Calculated properties

SrMnO2(SO4) (P-1) was studied in r²SCAN+U, where its V/N equals 12 A^3/atom. Within r2SCAN meta-GGA, Nd2Fe2O3Se2 (I4/mmm) is found to have a V/N of 17 A^3/atom. Cu2CoScO5 (C2/c) was studied in r²SCAN+U, where its V/N equals 11 A^3/atom. Within HSE06 hybrid DFT, LiFe(O2)2 (P42/n) is found to have a V/N of 14 A^3/atom. Within r²SCAN+rVV10, PdZrF8 (Pmn21) is found to have a V/N of 12 A^3/atom. MnCo4InAl2 (I4/mmm) was studied in r2SCAN meta-GGA, where its V/N equals 13 A^3/atom. Within r2SCAN meta-GGA, YZrIrO6 (I4mm) is found to have a V/N of 11 A^3/atom. Mg3(BO3)(CO3)(OH) (P21) was studied in HSE06 hybrid DFT, where its V/N equals 9 A^3/atom.